Computed values

Compound  Symmetry  Theory  Remark  Mixing enthalpy with respect to P3m1 Ga4Te2SeS and P3m1 Al4Te2SeS [meV atom⁻¹]
Al2Ga2SSeTe2  P3m1  r2SCAN+rVV10  doubtful: it includes the strain energy of another functional's geometry  32.98
Al3GaTe2SeS  P3m1  vdW-DF-cx  doubtful: it includes the strain energy of another functional's geometry  -23.22